DFT results

orthorhombic K7ZrP4 [Pmn2_1]
functional: r²SCAN+rVV10
average atomic basin volume of potassium from Bader analysis: 23.3 Å³
average atomic basin volume of zirconium from Bader analysis: 16.7 Å³
average atomic basin volume of phosphorus from Bader analysis: 47.3 Å³